Calculations on NaAlCrO$_5$ (space group P2$_1$, #4) (nonmagnetic calculation) with r²SCAN+U yield a density ρ of 2.54 g/cm^3.

With DFT (r2SCAN), we obtain for Na$_2$MgH$_4$ (space group Cmce, #64) a density ρ of 1.45 g/cm^3, an energy above the convex hull of competing phases of 9 meV/atom and a cohesive energy of 2.17 eV atom⁻¹.

Calculations on PbF2 (space group Fm-3m) with DFT (r2SCAN) yield a fixed-lattice temperature coefficient of the bandgap dE_g/dT around 300 K using r2SCAN phonons of -2.408 meV/K.

Calculations on CaRh$_6$As$_3$Te (space group P$\bar{6}$m2, #187) with DFT (PBEsol) yield a net magnetic moment μ of 0.0 μB per atom.

Calculations on LuHf$_2$TaO$_8$ (space group P1, #1) with hybrid DFT (HSE06) yield a calculated band gap of 5.2 eV.

With r²SCAN+U, we obtain for Li$_4$FeCr$_3$O$_8$ (space group C2/m, #12) a heat of formation of -2.3 eV atom⁻¹.

With r²SCAN+rVV10, we obtain for Ni$_2$SiS$_4$ (space group P4/nmm, #129) a net magnetic moment μ of 0.0 μB per atom.

Calculations on Cs$_3$Cr$_2$I$_3$Br$_6$ (space group R3m, #160) with DFT (PBE) yield a density ρ of 4.15 g/cm^3, an energy above the convex hull of competing phases of 23 meV/atom and a cohesive energy of 2.77 eV atom⁻¹.

With r²SCAN+rVV10, we obtain for AlGeTe (space group R$\bar{3}$m, #166) a net magnetic moment μ of 0.0 μB per atom.

Calculations on Li3SmTl4 (space group Cmcm) with DFT (r2SCAN) yield a volume per atom of 23 Å³ per atom.

Calculations on Cs$_3$FeF$_6$ (space group Fm$\bar{3}$m, #225) with r²SCAN+U yield a maximum magnetic moment on an individual atom of 4.09 μB, a volume magnetization μ$_{0M}$ of 0.00 T and a FM stabilisation energy against the most favourable competing order of -1 meV per magnetic atom.

With PBEsol+U+V, we obtain for VO(AsO$_4$) (space group P4/n, #85) (element: V) an average U value from linear response theory of 6.97 eV, a mean linear-response V (metal–ligand) of 1.36 eV and a d-orbital contribution to the valence band maximum from PBEsol+U+V of 0.0 %.